Simulation summary

* BeSO4 [I-43d, no. 220]: G0W0 from r2SCAN calculated excess of the least direct gap over the band gap by G0W0, before the exciton 0.05 eV
* LiFeSiO4 [Pc]: r2SCAN+U largest atomic moment 3.82 μB, magnetisation 0.00 T, lead of parallel spins over the best other order -4 meV per magnetic atom
* KLiCd3S4 [I-4m2, no. 119]: HSEsol energy of formation -0.83 eV per atom
* LiAlF4 [C2/c, no. 15]: DFT-HSE06 energy of formation -3.53 eV per atom
* Hg3TeI [C2/m]: rev-vdW-DF2 energy of formation -0.10 eV per atom
* H4P3O2Cl7 [P1, no. 1]: r2SCAN+D4 volume 21.4 Å³ per atom
* Ir2B3 [R-3m, no. 166]: DFT-r2SCAN calculated band gap 0.00 eV
* KSbCl6 [R-3, no. 148]: DFT-PBE net moment 0.00 μB per atom